Simulation summary

At the r2SCAN level, TmAgSe₂ (space group P-3m1) shows a bulk modulus K of 64 GPa.
At the r²SCAN+rVV10 level, MgZnSi₂P₄ (space group P2₁) shows a volumetric mass density of 2.83 g/cm^3, a formation energy with respect to competing phases of 17 meV per atom and an E_coh of 3.85 eV/atom.
According to r²SCAN+rVV10, LiIn2PTe2 (space group I-4m2) has a volumetric mass density of 4.85 g/cm^3, a formation energy with respect to competing phases of 20 meV per atom and an E_coh of 3.17 eV/atom.
At the r²SCAN+U level, Ba10HgPtV6O24 (space group P-6) shows a calculated minimum direct energy gap of 1.45 eV and a calculated fundamental gap including spin–orbit effects of 1.19 eV.
According to r2SCAN, ilmenite-type TiSnO₃ (space group R-3) has a calculated minimum direct energy gap of 1.87 eV.
At the r2SCAN level, SrCaNi₂H₆ (space group P4/mmm) shows a modulus of rigidity of 55 GPa and a Young's modulus (Y) of 138 GPa.
According to AMSET without the carriers' screening of phonons (r²SCAN's bands fitted to HSE06's, with spin-orbit coupling), KMo₂O₄ (space group P-1) (temperature: 900, bands: hse06, carriers: electrons, doping: 19) has an n-type Seebeck coefficient S (10¹⁹ cm⁻³, 900 K, AMSET) of -581 μV K⁻¹, a (S²σ)_max (n-type, T = 900 K, AMSET) of 2.8 μW/(cm K²), a peak n-type thermoelectric power factor S²σ at 900 K along the most favorable axis, from AMSET of 7.7 μW/(cm K²), a ratio of the maximum n-type power factor along the best axis to the worst-axis power factor at the same carrier concentration (AMSET, 900 K) of 212.8 and a zT_max (n-type, 900 K, assumed κ_lat) of 0.24.
According to r2SCAN, ZnPt₄S₅ (space group I-4m2) has an average volume per atom of 19 Å³/atom.